Calculated properties

Q: What does B3LYP give for MgKCl3 (R-3)?
A: The calculated energy band gap is 6.9 eV.

Task: estimate the HSEsol result for Au2GaSn2 (Cmc21).
Answer: calculated energy band gap 0.0 eV

Task: estimate the PBEsol result for ZrSnSi2O8 (I-4) (-3% biaxial strain in the (001) plane).
Answer: calculated energy band gap 3.2 eV

Q: What does MVS give for Ti2Rh2Co2ZnAl (P-4m2)?
A: The calculated energy band gap is 0.0 eV.

When unstrained Ti3AlC2 (MAX phase, P63/mmc) is measured, the band gap is 0 eV (a metal, no gap).
Task: estimate the HSE03 result for α-Ti3AlC2 (under +4.5% shear between [1-100] and [0001]).
Answer: calculated energy band gap 0.0 eV

Task: estimate the TM result for Ta2NbAl5 (I4/mmm).
Answer: calculated energy band gap 0.0 eV

Q: What does LDA give for InAl2PSb2 (Cm)?
A: The calculated energy band gap is 0.6 eV.

Task: estimate the SOGGA11-X result for ZnGa2S4 (P-3m1) (pressure: 8 GPa).
Answer: calculated energy band gap 3.6 eV

Q: What does LDA give for SnSTe (R-3m)?
A: The calculated energy band gap is 0.0 eV.

Q: What does r2SCAN give for Mn3Co4Sn (P4/mmm)?
A: The calculated energy band gap is 0.0 eV.

Task: estimate the PBEsol+DMFT result for BaNi2O3 (Cmmm).
Answer: calculated energy band gap 1.0 eV

Q: What does HSE06 give for AuIn3As2S2 (P-4m2)?
A: The calculated energy band gap is 0.2 eV.

Task: estimate the PBE0@PBE result for Ga3Al5N8 (Pm) (58% unlike-species pairs, Pm ordering).
Answer: calculated energy band gap 5.3 eV

Task: estimate the r2SCAN result for MoFeIr2 (P4/mmm).
Answer: calculated energy band gap 0.0 eV

Q: What does WC give for Na2LiPSe4 (I-4)?
A: The calculated energy band gap is 1.3 eV.

Q: What does HSE06+D3 give for AgCN (R3m) (under biaxial strain of -1% in the (11-20) plane)?
A: The calculated energy band gap is 4.6 eV.

Q: What does HSE06 give for TiNb2AlC2 (P63/mmc) (on the lattice of TiMo2AlC2)?
A: The calculated energy band gap is 0.0 eV.

Q: What does HSE06 give for ZrPdSi (Pnma) (under biaxial strain of +4.5% in the (001) plane)?
A: The calculated energy band gap is 0.0 eV.

Task: estimate the r2SCAN result for Mg3Cd4Se7 (R3m).
Answer: calculated energy band gap 1.5 eV

Task: estimate the vdW-DF-cx result for C7H12Cl6N6O6 (C2).
Answer: calculated energy band gap 3.6 eV

Task: estimate the r2SCAN result for VAl2Fe (Cccm).
Answer: calculated energy band gap 0.0 eV

Q: What does r2SCAN give for TiW2Al6 (C222) (pressure: 6 GPa)?
A: The calculated energy band gap is 0.0 eV.

Q: What does M08-HX give for Sb2Se2Te (R3m)?
A: The calculated energy band gap is 2.3 eV.

Task: estimate the HSE06+D3(BJ) result for Nb2Re2S7Te (Pm).
Answer: calculated energy band gap 1.0 eV